When the reaction MoOF4 → MoOF3* + F* on native oxide of tungsten, modeled as amorphous WO3 with 4.1 OH per nm² (1.46 nm² cell) is calculated with r²SCAN+rVV10 (remark: this method missed its lab check on barriers; one patch of a glass that a learned potential made; other bonds change too), the activation barrier (from the adsorbed state) is 0.43 eV and the transition-state energy (relative to the separated reactants) is -0.62 eV. When the reaction O-H* + SiH3(NMe2) → O-SiH3* + HNMe2 (first ligand exchange) on α-cristobalite SiO2(101) surface with 4.9 single silanol groups/nm² (1.63 nm² cell) is calculated with HSE06-D3(BJ)//r²SCAN+rVV10 with a CCSD(T) cluster correction (remark: r2SCAN+rVV10 missed its lab check on barriers), the activation barrier (from the adsorbed state) is 0.33 eV, the transition-state energy (relative to the separated reactants) is -0.40 eV, the reverse barrier (from the adsorbed products) is 1.04 eV and the overall barrier (largest rise from any state to a later one, desorption included) is 0.72 eV. When the reaction iPrOH → C3H7O* + H* (by C-H scission; iPrOH = isopropanol) on pristine W(110) (1.13 nm² cell) is calculated with RPBE//r²SCAN+rVV10 (remark: r2SCAN+rVV10 missed its lab check on barriers; a lower path may exist), the activation barrier (from the adsorbed state) is 0.93 eV and the transition-state energy (relative to the separated reactants) is 0.66 eV. When the etch step (*Ge)2(*SiF)GeF + H(g) → (*Ge)(*SiF)GeHF + *Ge• (H• breaking the Ge-Ge back bond) on 2×1-reconstructed Si0.5Ge0.5(100) surface, one F per dimer atom (1.22 nm² cell) is calculated with r²SCAN+rVV10 (remark: this method missed its lab check on barriers; no saddle was found; one random arrangement of the alloy; semilocal DFT tends to lower or remove radicals' barriers), the activation barrier (from the start of the path) is 0.00 eV. When the etch step (*Si)SiHF2 → *SiH + SiF2(g) (SiF2 leaving) on Si(111), with one H on each top Si atom (1.15 nm² cell) is calculated with ωB97M-V//r²SCAN+rVV10 (remark: r2SCAN+rVV10 missed its lab check on barriers), the activation barrier is 2.36 eV and the reverse barrier (from the adsorbed products) is 1.02 eV. We ran optB88-vdW//r²SCAN+rVV10 on the reaction O-H* + Si(nPr)(OMe)3 → O-Si(nPr)(OMe)2* + MeOH (Si(nPr)(OMe)3 = trimethoxy(propyl)silane) on amorphous HfO2 with 6.7 OH per nm² (1.19 nm² cell) (remark: r2SCAN+rVV10 missed its lab check on barriers; one patch of a glass that a learned potential made) and found that its activation barrier (from the adsorbed state) is 0.81 eV and its transition-state energy (relative to the separated reactants) is -0.77 eV. When the ligand transfer F* + SiHCl(CH3)2 → H* + SiFCl(CH3)2, which hands H to a top Zn atom (originally bonded to 4 F and 1 O) on F-terminated wurtzite ZnO(10-10) with 11.9 F/nm² (1.34 nm² cell) is calculated with rev-vdW-DF2//r²SCAN+rVV10 (remark: r2SCAN+rVV10 missed its lab check on barriers; other bonds change too; the surface is metastable, as it has a lower form), the activation barrier (from the adsorbed state) is 0.59 eV, the transition-state energy (relative to the separated reactants) is 0.14 eV, the reverse barrier (from the adsorbed products) is 0.87 eV and the overall barrier (largest rise from any state to a later one, desorption included) is 0.62 eV. We ran RPBE//r²SCAN+rVV10 on the reaction N-BCl2* + N2H4 → N-BCl(NHNH2)* + HCl (co-reactant's ligand exchange; following N-H* + BCl3 → N-BCl2* + HCl; the grafted B is bonded to one NH of the surface) on (0001) surface of β-Si3N4 covered by 6.0 NH2 and 6.0 NH per nm² (1.50 nm² cell) (remark: r2SCAN+rVV10 missed its lab check on barriers) and found that its activation barrier (from the adsorbed state) is 0.67 eV, its transition-state energy (relative to the separated reactants) is 0.28 eV, its reverse barrier (from the adsorbed products) is 0.37 eV and its overall barrier (largest rise from any state to a later one, desorption included) is 0.67 eV. When the reaction [C4H9S]* + Ru(EtCp)2 → EtCp* + [C4H9S]Ru(EtCp) (Ru(EtCp)2 = bis(ethylcyclopentadienyl)ruthenium) at a full inhibitor layer of butanethiol (bound by BuSH + OH* → C4H9S* + H2O; 5.6 per nm²) on Cu2O(100) with 5.6 bridging OH per nm² (a model of copper's native oxide) (1.43 nm² cell) is calculated with rev-vdW-DF2//r²SCAN+rVV10 (remark: not checked against measurements; a surface atom is drawn up, over an unknown barrier; an inhibitor lifts off the surface, over an unknown barrier; crowded by its periodic images; from a constrained structure, not a true saddle), the activation barrier (from the adsorbed state) is 6.15 eV. We ran r²SCAN+rVV10 on the reaction GeH4 → GeH3* + H* (dissociative adsorption) on bare Ru(0001) (1.01 nm² cell) (remark: this method missed its lab check on barriers; no saddle was found) and found that its activation barrier (from the start of the path) is 0.00 eV. We ran RPBE//r²SCAN+rVV10 on the reaction Cl* + H* → HCl(g) (recombinative desorption) at neighbouring atoms of two dimers in one row (Ge-Cl and Ge-H) on (001)-(2×1) surface of Ge0.875Sn0.125 strained to germanium (−1.9%), hydrogen-terminated away from the reaction site (2.56 nm² cell) (remark: r2SCAN+rVV10 missed its lab check on barriers; one random arrangement of the alloy; the saddle may be that of another motion) and found that its activation barrier is 1.57 eV, its reverse barrier (from the adsorbed products) is -0.14 eV and its overall barrier (largest rise from any state to a later one, desorption included) is 1.72 eV. We ran RPBE//r²SCAN+rVV10 on the reaction Si2H6(g) → SiH3* + SiH3* (dissociative adsorption) at the two atoms of one dimer (bare Si and bare Si) on (001)-(2×1) surface of Si0.25Ge0.75, hydrogen-terminated away from the reaction site (2.51 nm² cell) (remark: r2SCAN+rVV10 missed its lab check on barriers; one random arrangement of the alloy) and found that its activation barrier (from the adsorbed state) is 0.56 eV, its transition-state energy (relative to the separated reactants) is 0.71 eV, its reverse barrier is 2.55 eV and its overall barrier (largest rise from any state to a later one) is 0.71 eV. When the etch step *In + *PH + HF(g) + HF(g) → *In-F + *PH-H + HF(g) (HF splitting its H-F bond over In and PH, with a second HF as the proton's relay) on InP(100)-(2×2), ending in P dimers with one H each (1.39 nm² cell) is calculated with rev-vdW-DF2//r²SCAN+rVV10 (remark: not checked against measurements), the activation barrier (from the adsorbed state) is 0.74 eV, the transition-state energy (relative to the separated reactants) is -0.18 eV and the reverse barrier (from an intermediate) is 0.84 eV. We ran r²SCAN on r²SCAN+rVV10 geometries on the reaction B-N + NH3 → B-NH2 + H-N of one molecule with one B-N bond in amorphous sp²-bonded BN (mean over 3 typical bonds) (remark: barely checked against measurements; the glass is a bond-switching model; probably about 0.2 eV too low, to judge by coupled cluster on molecules; at some sites the attacked bond doesn't fully break; at some sites it includes the molecule's move from another atom, where it may react more easily; at some sites the molecule is no longer intact at the start) and found that its activation barrier (from the molecule's lowest state beside the bond) is 1.93 eV. When the reaction Bi (adatom) + As (top layer) → Bi (top layer) + As (adatom) (an adatom's exchange into the top layer) on clean (110) surface of InAs (1.57 nm² cell) is calculated with rev-vdW-DF2//r²SCAN+rVV10 (remark: not checked against measurements; a lower path may exist), the activation barrier is 0.99 eV and the reverse barrier is 0.44 eV. When the reaction Al-O + HF → Al-F + H-O of one molecule with one Al-O bond in Al2O3 in the amorphous state (at the bond with the lowest transition state found) is calculated with r²SCAN on r²SCAN+rVV10 geometries (remark: barely checked against measurements; a learned potential made the glass; probably about 0.2 eV too low, to judge by coupled cluster on molecules; the search is unsure in glasses with a metal; the molecule may have easier ways to react; includes the molecule's move from another atom, where it may react more easily), the activation barrier (from the molecule's lowest state beside the bond) is 0.04 eV. When the reaction GeH2(g) + H* → GeH3* (insertion in a surface bond) at a surface Ge atom on H-covered Ge(111) (1.25 nm² cell) is calculated with r²SCAN+rVV10 (remark: not checked against measurements; a barrierless path may exist), the activation barrier (from the adsorbed state) is 0.03 eV, the transition-state energy (relative to the separated reactants) is -0.85 eV and the reverse barrier is 1.56 eV. We ran HSE06-D3(BJ)//r²SCAN+rVV10 on the etch step CH3F(g) → CH3 (on 1 Si) + F (on 1 Si) (CH3F breaking its C-F bond) on bare 4H-SiC(11-20) (1.07 nm² cell) (remark: not checked against measurements; a lower path may exist; a spin crossing wasn't calculated) and found that its activation barrier (from the adsorbed state) is 0.94 eV and its transition-state energy (relative to the separated reactants) is 0.20 eV. We ran optB88-vdW//r²SCAN+rVV10 on the reaction O-H* + Ru(EtCp)(dmpd) → O-Ru(EtCp)* + Hdmpd (Ru(EtCp)(dmpd) = (2,4-dimethylpentadienyl)(ethylcyclopentadienyl)ruthenium) on amorphous TiO2 with 4.1 OH per nm² (1.46 nm² cell) (remark: r2SCAN+rVV10 missed its lab check on barriers; a lower path may exist; one patch of a glass that a learned potential made) and found that its activation barrier (from the adsorbed state) is 0.75 eV and its transition-state energy (relative to the separated reactants) is -0.92 eV. We ran r²SCAN+rVV10 on the reaction O-BCl2* + H2O → O-BCl(OH)* + HCl (co-reactant's ligand exchange; following O-H* + BCl3 → O-BCl2* + HCl; the grafted B is bonded to one O and one OH of the surface) on amorphous InGaZnO4 with an areal OH density of 6.9 groups/nm² (1.16 nm² cell) (remark: this method missed its lab check on barriers; one patch of a glass that a learned potential made; the barrier may be largely the molecule's release from another site; the saddle covers only part of the step; the saddle may be that of another motion) and found that its activation barrier (from the adsorbed state) is 0.57 eV, its transition-state energy (relative to the separated reactants) is -0.54 eV and its overall barrier (largest rise from any state to a later one, desorption included) is 1.12 eV. When the reaction [CH3S]* + MoCl5 → Cl* + [CH3S]MoCl4 at a full inhibitor layer of methanethiol (bound by MeSH → CH3S* + ½ H2; 7.8 per nm²) on pristine Mo(110) (1.54 nm² cell) is calculated with optB88-vdW//r²SCAN+rVV10 (remark: not checked against measurements; from a constrained structure, not a true saddle; the adsorbed precursor is ionized, so this holds only at about one per cell), the activation barrier (from the adsorbed state) is 2.09 eV. We ran PBE0-D3(BJ) on r²SCAN+rVV10 geometries on the reaction Si-CH3 + H2 → Si-H + CH4 of one molecule with one Si-CH3 bond in OSG (SiCOH) with one methyl group per Si atom (modeled as Si22C22O33H66) (at the bond with the lowest transition state found) (remark: barely checked against measurements; the glass is a bond-switching model; probably about 0.2 eV too low, to judge by coupled cluster on molecules) and found that its activation barrier (from the molecule's lowest state beside the bond) is 2.90 eV. When the reaction NH2* + H* → NH* + H2(g) (elimination from an adsorbed fragment; the group's H leaves with the other site's H) at two neighbouring top atoms (Al-NH2 and Al-H) on H-terminated AlN(0001) apart from the reaction site (H on three top atoms in four, 1.00 nm² cell) is calculated with rev-vdW-DF2//r²SCAN+rVV10 (remark: not checked against measurements; the surface rearranged as it relaxed), the activation barrier is 1.35 eV and the reverse barrier (from the adsorbed products) is 0.82 eV. When the reaction BH3(g) → BH2* + H* (dissociative adsorption) at the two atoms of one dimer (bare Si and bare Si) on clean Si(001)-(2×1) with a single subsurface P dopant atom just under the site (2.36 nm² cell) is calculated with RPBE//r²SCAN+rVV10 (remark: r2SCAN+rVV10 missed its lab check on barriers; a higher saddle may lie on the way; the saddle covers only a later part of the step), the activation barrier (from the start of the path) is 0.06 eV, the transition-state energy (relative to the separated reactants) is -1.51 eV and the reverse barrier is 0.09 eV. When the etch step (*N)2(*NH)GaCl → the surface without it + GaCl(g) (GaCl leaving; once the site has reacted with 1 HCl) on adsorbate-free GaN(10-10) (0.99 nm² cell) is calculated with r²SCAN+rVV10 (remark: not checked against measurements; a higher saddle may lie on the way; a spin crossing wasn't calculated; it's only for a move to another site; the saddle covers only part of the step; the saddle may be that of another motion), the activation barrier is 3.61 eV, the reverse barrier (from the adsorbed products) is 0.10 eV and the overall barrier (largest rise from any state to a later one, desorption included) is 6.64 eV.